Computed values

* ordered Zr₀.₅Ti₀.₅N (P-6m2, no. 187): DFT (PBEsol) mean atomic volume 11 Å³ per atom